Simulation summary

| crystal | space group | method | depth of the split-off band below the valence-band maximum [eV] | spin splitting ΔE_VB [meV] | valence-band spin-splitting coefficient α [eV Å] | conduction-electron spin splitting [meV] | coefficient α of the linear-in-k spin splitting in the conduction band [eV Å] |
|---|---|---|---|---|---|---|---|
| SrCa3Se4 | Cmmm | r²SCAN + SOC | 0.40 | 0.00 | 0.00 | 0.00 | 0.00 |